## NiRh2Te4 (Fd-3m)
r2SCAN results
shear modulus: 36.8 GPa
Young's modulus: 97.9 GPa
Poisson ratio: 0.33
density: 8.06 g/cm³
hydrostatic bulk modulus: 96.2 GPa
universal anisotropy index: 0.21